{"compound": "Al5O12Y3 garnet", "system": "substitutional Nb on the Y site (Nb_Y)", "method": "r2SCAN meta-GGA", "Bader charge of the Nb atom (defect charge +2) [e]": 2.88, "Bader charge of the Nb atom (defect charge +1) [e]": 2.50, "Bader charge of the Nb atom (defect charge 0) [e]": 2.06, "Bader charge of the Nb atom (defect charge -1) [e]": 1.67}
{"compound": "Al7GaN8", "space_group": "#8", "system": "substitutional Nb on the Ga site (Nb_Ga), ordered alloy", "method": "r2SCAN meta-GGA", "Bader charge of the Nb atom (defect charge +2) [e]": 2.42, "Bader charge of the Nb atom (defect charge +1) [e]": 2.09, "Bader charge of the Nb atom (defect charge 0) [e]": 1.73, "Bader charge of the Nb atom (defect charge -1) [e]": 1.30}